Computed values

Crystal & Case & Theory & d_min(Si_ads-Ir_surf) [Å] \\
\hline
SiH₄ on an otherwise clean Ir(111) surface & coverage 0.98 per nm², reacted: split into SiH (on Ir) and 3 × H (on Ir), 3 Si-H bonds opened & rev-vdW-DF2 & 2.30 \\